We ran TASK on a (11-20) slab of trigonal Hg₂ZnSTe₂ [P3m1, #156] (8.7 Å film) and found that its calculated band gap Eg is 1.62 eV. When the (010) surface of Hg5SeTe4 [Cm] (9.1 Å film) is calculated with HSE06 (remark: doubtful: the cells may differ in a second way, such as a distortion that only some of them made, so their differences needn't come from the stated change), the calculated band gap Eg is 1.31 eV. When a (010) slab of orthorhombic magnesium zinc telluride MgZn₂Te₃ [Cmc2₁, #36] (11.4 Å film) is calculated with HISS, the calculated band gap Eg is 3.02 eV. We ran HSE06 on hexagonal Nb-Au-In compound NbAuIn [P6₃/mmc, #194] and found that its calculated band gap Eg is 0.00 eV. We ran HSEsol on tetragonal Sr-Pd-Au-Sn compound SrPdAuSn₂ [P4/nmm, #129] and found that its calculated band gap Eg is 0.00 eV. When Sc4AuSe3 [P2/c] is calculated with HSE06, the calculated band gap Eg is 0.00 eV. When monoclinic La₂PSe [C2/c, #15] is calculated with HISS, the calculated band gap Eg is 0.00 eV. When rhombohedral SrCdAsI [R-3m, #166] is calculated with HSE06+D3, the calculated band gap Eg is 1.44 eV.